With HSE06+BSE, we obtain for BaNbNO2 (space group P4mm) a RI at 589 nm (incl. excitons) of 2.423.

Calculations on Ti2N2O (space group Cmc21) with HSE06+BSE yield a RI at 589 nm (incl. excitons) of 2.625.

With HSE06+BSE, we obtain for ordered Ga0.25Al0.75N (space group C2/m) (-1.5% (001) biaxial strain) a RI at 589 nm (incl. excitons) of 2.384.

With HSE06+BSE, we obtain for Zn4TaPN6 (space group Cm) (lattice fixed to that of Zn4AsPN6) a RI at 589 nm (incl. excitons) of 2.492.

With G0W0+BSE, we obtain for rock-salt beryllium sulfide a RI at 589 nm (incl. excitons) of 3.079.

With HSE06+BSE, we obtain for ilmenite-type ZnSiO3 (space group R-3) a RI at 589 nm (incl. excitons) of 1.927. When ZnSiO3 (amorphous) is measured, the refractive index is 1.65 (at 589 nm).

With HSE06+BSE, we obtain for CaMgTe2 (space group R-3m) (-1.2% (0001) biaxial strain) a RI at 589 nm (incl. excitons) of 3.114.

Calculations on MgB2GeN4 (space group I-42m) (-2.4% uniaxial strain along [100]) with G0W0+BSE yield a RI at 589 nm (incl. excitons) of 2.291.

With HSE06+BSE, we obtain for ordered Hf0.5Zr0.5GeO4 (space group I-4m2) (-3% (100) biaxial strain) a RI at 589 nm (incl. excitons) of 2.061.

Calculations on GaAl6BN8 (space group F-43m) (at 1.5 GPa) with HSE06+BSE yield a RI at 589 nm (incl. excitons) of 2.228.

With HSE06+BSE, we obtain for ordered BaMgSe0.5S1.5 (space group Pmm2) a RI at 589 nm (incl. excitons) of 2.472.

With HSE06+BSE, we obtain for hexagonal germanium dioxide ([1-100] axis strained uniaxially by +1.6%) a RI at 589 nm (incl. excitons) of 1.841. In experiments on unstrained GeO2 (quartz, P3121), the refractive index is 1.735.

Calculations on potassium tantalate (KTaO3) (space group Pm-3m) (+1.2% [110]/[001] shear strain) with HSE06+BSE yield a RI at 589 nm (incl. excitons) of 2.372. Experimentally, unstrained KTaO3 (cubic perovskite, Pm-3m) has a refractive index of 2.24 (at 633 nm, 298 K).